Within r²SCAN ΔSCF, the O atom (of those within 4 Å) whose 1s level changes most at an O vacancy holding one H (charge +1) in a-InGaZnO (In:Ga:Zn = 1:2:1) (remark: not checked against measurements; a learned potential made the glass; without the cell's charged background, about 0.2 eV higher per unit of positive charge; some sites include a lasting rearrangement of the glass) is found to have a core-level O 1s binding-energy shift (relative to its element's mean in the defect-free film, mean over 24 sites) of 0.24 eV, a core-level O 1s binding-energy shift (relative to its element's mean in the defect-free film, lowest of 24 sites) of -0.92 eV, a core-level O 1s binding-energy shift (relative to its element's mean in the defect-free film, highest of 24 sites) of 1.13 eV, a core-level O 1s binding-energy shift (relative to its element's mean in the defect-free film, mean over the 5 sites where it's bonded to 2 Ga and 1 Zn) of 0.29 eV, a core-level O 1s binding-energy shift (relative to its element's mean in the defect-free film, mean over the 3 sites where it's bonded to 2 In and 1 Ga) of 0.09 eV and a core-level O 1s binding-energy shift (relative to its element's mean in the defect-free film, mean over the 3 sites where it's bonded to 1 In, 1 Ga and 1 Zn) of 0.26 eV.
An O atom (of a hydroxyl; neighbours In at 2.06 Å (which has 6 O), In at 2.42 Å (5 O); H at 0.983 Å; 0.98 Å from the defect) at interstitial H (charge +1; as a hydroxyl; nearest metals Ga at 2.4 Å, In at 2.6 Å, Zn at 2.9 Å, In at 3.1 Å and In at 3.2 Å) in a-InGaZnO (In:Ga:Zn = 5:1:6) was studied in HSE06 ΔSCF on r²SCAN geometries (remark: a learned potential made the glass; without the cell's charged background, about 0.2 eV higher per unit of positive charge), where its core-level O 1s binding-energy shift (relative to its element's mean in the defect-free film) equals 0.92 eV.
An O atom (neighbours Ga at 1.91 Å (which has 5 O), Ga at 2.02 Å (4 O), In at 2.12 Å (6 O), In at 2.43 Å (7 O); 2.51 Å from the defect) at an O vacancy with one H 2.1 Å away (charge -1; as H on metal; the missing O was bonded to 2 Ga and 1 Zn; the metals nearest to the vacant site are Ga at 1.6 Å, Zn at 1.9 Å, Ga at 1.9 Å, Ga at 2.7 Å and Zn at 3.4 Å) in a-InGaZnO (In:Ga:Zn = 2:1:1) was studied in LAK ΔSCF on r²SCAN geometries (remark: not checked against measurements; a learned potential made the glass; it may ionize in a larger cell; metals trap two of the electrons, and in HSE06 such forms are almost never as stable as charge +1; without the cell's charged background, about 0.2 eV higher per unit of positive charge), where its core-level O 1s binding-energy shift (relative to its element's mean in the defect-free film) equals 0.06 eV.
Within r²SCAN ΔSCF on HSE06 geometries, an O atom (bonded to 3 Al at 1.73 to 1.89 Å; 3.0 Å from the defect's centre; 3.8 Å into the amorphous Al2O3 from the interface) at an O vacancy with 2 N in place of 2 O beside it (charge +3; spin moment 1 μB; 0.8 Å into the amorphous Al2O3 from the interface) in a stack of Al2O3 on InGaZn4O7 (both amorphous) (remark: atoms' shifts narrowly missed their lab check; one small model of the interface; the mean of any spin-split line; includes a wider rearrangement of the stack; atoms move off their sites) is found to have a core-level O 1s binding-energy shift (relative to the mean line inside the amorphous Al2O3 without the defect) of 0.54 eV.
An O atom (neighbours In at 2.15 Å (which has 5 O), In at 2.16 Å (5 O), In at 2.27 Å (4 O), In at 2.33 Å (6 O); 2.94 Å from the defect) at an O vacancy (charge 0; the missing O was bonded to 3 In; nearest metals In at 1.9 Å, In at 2.0 Å, In at 2.3 Å, In at 2.5 Å and In at 3.4 Å) in amorphous In2O3 (a-In2O3) was studied in LAK ΔSCF on r²SCAN geometries (remark: not checked against measurements; a learned potential made the glass; it may ionize in a larger cell; includes a lasting rearrangement of the glass), where its core-level O 1s binding-energy shift (relative to its element's mean in the defect-free film) equals 0.17 eV.
Within HSE06 ΔSCF on r²SCAN+rVV10 geometries, an O atom (bonded to C; O-C 1.14 Å) of intact adsorbed Mo(CO)6 on bare hexagonal La2O3(0001) (coverage 0.83 per nm²) (remark: its lab check passed, but had no case like this; the substrate's O line converged slowly; a bond of the surface opens; a little less sure, as it converged slowly) is found to have a core-level O 1s binding-energy shift (relative to the substrate's own line) of 5.11 eV.
Within PBEsol ΔSCF on r²SCAN geometries, a complex of titanium on the zirconium site and yttrium on the zirconium site in monoclinic zirconia (P21/c) (charge -1, atom: O with 1 Ti at 1.82 Å, 1 Zr at 2.18 Å and 1 Y at 2.26 Å, 1.8 Å from the defect) (remark: such values missed their lab check) is found to have a core-level O 1s binding-energy shift (relative to the same site in the perfect crystal) of -0.13 eV and a core-level O 1s binding-energy shift (relative to the mean over O's sites in the perfect crystal) of -0.35 eV.
Within LAK ΔSCF on r²SCAN geometries, an O atom (of a hydroxyl; neighbours Zn at 1.97 Å (which has 4 O), Zn at 2.09 Å (4 O), Zn at 2.22 Å (5 O); H at 0.993 Å; 0.99 Å from the defect) at interstitial H (charge +1; as a hydroxyl; nearest metals Zn at 2.3 Å, Zn at 2.4 Å, Zn at 2.5 Å, Zn at 2.5 Å and Zn at 2.8 Å) in amorphous InZnO_x (In/Zn = 1/5) (remark: a learned potential made the glass; without the cell's charged background, about 0.2 eV higher per unit of positive charge) is found to have a core-level O 1s binding-energy shift (relative to its element's mean in the defect-free film) of 1.60 eV.
A complex of zirconium on the gallium site and a hydrogen interstitial defect in monoclinic gallium oxide (charge 0, on the Ga site with 6 O at 1.94 to 2.07 Å, atom: O with 3 Ga at 1.87 to 1.88 Å, 2.3 Å from the defect) was studied in HSE06 ΔSCF on r²SCAN geometries (remark: such values missed their lab check), where its core-level O 1s binding-energy shift (relative to the same site in the perfect crystal) equals -0.46 eV and its core-level O 1s binding-energy shift (relative to the mean over O's sites in the perfect crystal) equals -0.33 eV.
The O atom (of those within 4 Å) whose 1s level changes most at an O vacancy (charge +2) in amorphous InZnO_x (In/Zn = 5/1) was studied in HSE06 ΔSCF on r²SCAN geometries (remark: not checked against measurements; a learned potential made the glass; without the cell's charged background, about 0.2 eV higher per unit of positive charge; some sites aren't minima in HSE06; some sites include a lasting rearrangement of the glass), where its core-level O 1s binding-energy shift (relative to its element's mean in the defect-free film, mean over 34 sites) equals 0.35 eV, its core-level O 1s binding-energy shift (relative to its element's mean in the defect-free film, lowest of 34 sites) equals -0.79 eV, its core-level O 1s binding-energy shift (relative to its element's mean in the defect-free film, highest of 34 sites) equals 1.14 eV, its core-level O 1s binding-energy shift (relative to its element's mean in the defect-free film, mean over the 4 sites where it's bonded to 2 In and 1 Zn) equals 0.03 eV, its core-level O 1s binding-energy shift (relative to its element's mean in the defect-free film, mean over the 7 sites where it's bonded to 3 In) equals 0.17 eV and its core-level O 1s binding-energy shift (relative to its element's mean in the defect-free film, mean over the 8 sites where it's bonded to 3 In and 1 Zn) equals 0.46 eV.
Within HSE06 ΔSCF on r²SCAN geometries, an O atom (neighbours Zn at 1.90 Å (which has 4 O), Zn at 1.98 Å (4 O), Zn at 2.22 Å (4 O), In at 2.32 Å (6 O)) in amorphous InZnO_x (In/Zn = 1/2) (defect-free, quenched sample 7) (remark: not checked against measurements; a learned potential made the glass) is found to have a core-level O 1s binding-energy shift (relative to its element's mean in the defect-free film) of 0.34 eV.
An O atom (neighbours Zn at 1.90 Å (which has 4 O), Zn at 1.95 Å (4 O), In at 2.08 Å (5 O), Zn at 2.15 Å (3 O); 3.63 Å from the defect) at an O vacancy with one H 4.3 Å away (charge +1; as H on metal; the missing O was bonded to 2 In and 1 Ga; the metals nearest to the vacant site are Ga at 1.9 Å, In at 2.4 Å, In at 2.9 Å, Zn at 3.3 Å and Zn at 4.0 Å) in low-density amorphous InGaZnO4 (4.75 g/cm³) was studied in HSE06 ΔSCF on r²SCAN geometries (remark: not checked against measurements; a learned potential made the glass; without the cell's charged background, about 0.2 eV higher per unit of positive charge), where its core-level O 1s binding-energy shift (relative to its element's mean in the defect-free film) equals -0.23 eV.
An O atom (in CrHO3; bonded to H and Cr; accepting an H bond from O, donating an H bond to O) of the adsorbed product of the step O-CrO2Cl* + H2O → O-CrO2(OH)* + HCl (earlier: CrO2Cl2 binds at O-H and loses Cl as HCl) on low-cristobalite SiO2 (101) facet terminated by single silanols at 4.9/nm² (coverage 0.61 per nm²) was studied in PBEsol ΔSCF on r²SCAN+rVV10 geometries (remark: not checked against measurements; the product may have lower forms; less sure, as electrons probably drifted into a level that the hole pulls down), where its core-level O 1s binding-energy shift (relative to O bonded to Cr in gaseous CrO2Cl2) equals -0.95 eV.
The O atom (of those within 4 Å) whose 1s level changes most at an O vacancy (charge +2) in amorphous In-Ga oxide (In:Ga = 1:2) was studied in r²SCAN ΔSCF (remark: not checked against measurements; a learned potential made the glass; without the cell's charged background, about 0.2 eV higher per unit of positive charge; some sites include a lasting rearrangement of the glass), where its core-level O 1s binding-energy shift (relative to its element's mean in the defect-free film, mean over the 16 sites where it's bonded to 1 In and 2 Ga) equals 0.34 eV.
Within HSE06 ΔSCF on r²SCAN geometries, an O atom (neighbours Ga at 1.85 Å (which has 4 O), In at 2.19 Å (5 O), In at 2.20 Å (6 O), In at 2.39 Å (6 O); 2.52 Å from the defect) at an O vacancy (charge +2; the missing O was bonded to 3 In; nearest metals In at 1.8 Å, In at 2.1 Å, In at 2.5 Å, In at 3.3 Å and Ga at 3.3 Å) in amorphous InGaO_x (In/Ga = 2/1) (remark: not checked against measurements; a learned potential made the glass; includes a lasting rearrangement of the glass; without the cell's charged background, about 0.2 eV higher per unit of positive charge) is found to have a core-level O 1s binding-energy shift (relative to its element's mean in the defect-free film) of 0.65 eV.
An O atom (bonded to 3 Al at 1.76 to 1.86 Å; 3.3 Å from the defect's centre; 1.7 Å into the amorphous Al2O3 from the interface) at a Ga dangling bond (backed by three As) with added F (charge 0; 0.6 Å into the In0.5Ga0.5As from the interface) in a stack of Al2O3-on-In0.5Ga0.5As heterostructure with (110) substrate orientation was studied in HSE06 ΔSCF (remark: atoms' shifts narrowly missed their lab check; one small model of the interface; the alloy is an ordered stand-in), where its core-level O 1s binding-energy shift (relative to the mean line inside the amorphous Al2O3 without the defect) equals -0.76 eV.